Simulation summary

compound; method; remark; zero-frequency dielectric constant
non-crystalline (Al2O3)0.207(BaO)0.333(SiO2)0.333(B2O3)0.127; r2SCAN; a learned potential made the glass; 7.87
non-crystalline (Ta2O5)0.57(Ga2O3)0.34(La2O3)0.09; r2SCAN; a learned potential made the glass; 14.9
non-crystalline (SiO2)0.72(MgO)0.28; r2SCAN; a learned potential made the glass; 5.25
non-crystalline (HfO2)0.5(SiO2)0.34(ZrO2)0.16; r2SCAN; a learned potential made the glass; 12.6
non-crystalline (SiO2)0.534(Al2O3)0.242(SrO)0.224; r2SCAN; a learned potential made the glass; 6.75
amorphous In50Ga35Zn9Al6 oxide; r2SCAN; a learned potential made the glass; 12.9
non-crystalline (HfO2)0.5(SiO2)0.24(BaO)0.15(TiO2)0.11; r2SCAN; a learned potential made the glass; 13.6
non-crystalline As50Sb5P7Se38 (at.%); r2SCAN; a learned potential made the glass; 15.2
non-crystalline (HfO2)0.469(ZrO2)0.296(Ta2O5)0.13(Nb2O5)0.105; r2SCAN; a learned potential made the glass; 21.8
non-crystalline Si74H26 (1.941 g/cc); r2SCAN; a learned potential made the glass; 10.8
non-crystalline (In2O3)0.259(HfO2)0.35(Ga2O3)0.14(ZnO)0.252; r2SCAN; a learned potential made the glass; 15.1
non-crystalline Ge48Se46S6 (at.%); r2SCAN; a learned potential made the glass; 19.1
non-crystalline (SiO2)0.54(CaO)0.46; r2SCAN; a learned potential made the glass; 8.04
amorphous Si52Al20Na16B12 oxide; r2SCAN; a learned potential made the glass; 5.20
non-crystalline (GeO2)0.609(La2O3)0.149(TiO2)0.241; r2SCAN; a learned potential made the glass; 14.8
non-crystalline (SnO2)0.659(In2O3)0.136(MgO)0.205; r2SCAN; a learned potential made the glass; 15.7